Within r2SCAN+rVV10+SOC, Ga6InAs5Sb2 (Imm2) is found to have a mean atomic volume of 24.9 Å³ per atom.

CoLiO2 (Pmmn) was studied in PET-OMat-S (machine-learned potential), where its maximum zone-centre phonon frequency ω_max of the modelled cell equals 609.6 cm⁻¹.

Within r2SCAN, CrB-type YSi (-4.5% axial strain in the [010] direction) (remark: without LO-TO splitting) is found to have an ω_max(Γ) of 368 cm⁻¹.

Sr2Pb (Fm-3m) was studied in HLE16 (remark: doubtful), where its mean high-frequency relative permittivity equals 10.27 and its directionally averaged long-wavelength refractive index equals 3.204.

Cu8Ge (I4/mmm) was studied in PBEsol, where its bulk modulus equals 160 GPa.

ScKFr2Br2Cl4 (I4/mmm) was studied in r2SCAN, where its calculated direct gap Eg,dir equals 4.155 eV.

Within r2SCAN, Zn3AuCa2 (Cm) is found to have a mean density of states in a window of roughly ±0.2 eV centred on EF of 0.543 states/eV per atom, a direction-averaged ωp of 4.418 eV and a bulk resistivity × MFP, directional mean of 14.80 10⁻¹⁶ Ω m².

HgAgLiSiSe3Te (P1) was studied in r2SCAN (remark: without LO-TO splitting), where its ω_max(Γ) equals 413 cm⁻¹.